DFT results

Crystal	Space group	Case	Method	Result
MgZrO3	R-3	temperature: 300	r2SCAN	largest principal value of the r2SCAN BTE lattice thermal conductivity tensor at 300 K 9.25 W/m·K; average LTC at 300 K excluding isotope scattering, from r2SCAN Boltzmann transport calculations 9.08 W/m·K; 4-phonon to total scattering rate ratio for heat-carrying modes (phonon BTE, r2SCAN, 300 K) 4.0 %; cutoff MFP giving half of the total lattice thermal conductivity at 300 K by the BTE with the r2SCAN meta-GGA 61.0 nm; lattice contribution to the thermal conductivity along a at 300 K (Boltzmann transport, r2SCAN functional) 8.79 W/m·K; phonon thermal conductivity along b at 300 K from r²SCAN Boltzmann transport calculations 8.79 W/m·K
monoclinic Pb2O3	P21/c	-	r2SCAN	largest principal value of the r2SCAN BTE lattice thermal conductivity tensor at 300 K 2.14 W/m·K
Li2ZnGeO4	Pc	-	r2SCAN	largest principal value of the r2SCAN BTE lattice thermal conductivity tensor at 300 K 15.22 W/m·K
tetragonal BaCdSbF	P4/nmm	-	r2SCAN	largest principal value of the r2SCAN BTE lattice thermal conductivity tensor at 300 K 2.46 W/m·K; r2SCAN isotope effect P = (κ_pure − κ_nat)/κ_nat on the lattice thermal conductivity at 300 K 0.28 %
wollastonite (CaSiO3)	P-1	-	r2SCAN	largest principal value of the r2SCAN BTE lattice thermal conductivity tensor at 300 K 5.74 W/m·K
monoclinic Bi4CdSe7	P21/m	temperature: 300	r2SCAN+rVV10	largest principal value of the r2SCAN BTE lattice thermal conductivity tensor at 300 K 0.86 W/m·K; average LTC at 300 K excluding isotope scattering, from r2SCAN Boltzmann transport calculations 0.57 W/m·K; 4-phonon to total scattering rate ratio for heat-carrying modes (phonon BTE, r2SCAN, 300 K) 15.4 %; cutoff MFP giving half of the total lattice thermal conductivity at 300 K by the BTE with the r2SCAN meta-GGA 3.8 nm; lattice contribution to the thermal conductivity along a at 300 K (Boltzmann transport, r2SCAN functional) 0.34 W/m·K; phonon thermal conductivity along b at 300 K from r²SCAN Boltzmann transport calculations 0.86 W/m·K
CaGeTe2	Pm	-	r2SCAN+rVV10	largest principal value of the r2SCAN BTE lattice thermal conductivity tensor at 300 K 5.27 W/m·K
Hf3TiO8	P-1	-	r2SCAN	largest principal value of the r2SCAN BTE lattice thermal conductivity tensor at 300 K 5.03 W/m·K
cubic HgP	Pa-3	temperature: 300	r2SCAN	largest principal value of the r2SCAN BTE lattice thermal conductivity tensor at 300 K 1.48 W/m·K; average LTC at 300 K excluding isotope scattering, from r2SCAN Boltzmann transport calculations 1.48 W/m·K; 4-phonon to total scattering rate ratio for heat-carrying modes (phonon BTE, r2SCAN, 300 K) 12.3 %; cutoff MFP giving half of the total lattice thermal conductivity at 300 K by the BTE with the r2SCAN meta-GGA 45.8 nm; lattice contribution to the thermal conductivity along a at 300 K (Boltzmann transport, r2SCAN functional) 1.48 W/m·K; phonon thermal conductivity along b at 300 K from r²SCAN Boltzmann transport calculations 1.48 W/m·K
cubic Mg6GeO8	Fm-3m	-	r2SCAN	largest principal value of the r2SCAN BTE lattice thermal conductivity tensor at 300 K 14.85 W/m·K
monoclinic GaAl2As3	Cc	-	r2SCAN	largest principal value of the r2SCAN BTE lattice thermal conductivity tensor at 300 K 42.70 W/m·K
brownmillerite Ca2Al2O5	-	-	r2SCAN	largest principal value of the r2SCAN BTE lattice thermal conductivity tensor at 300 K 6.22 W/m·K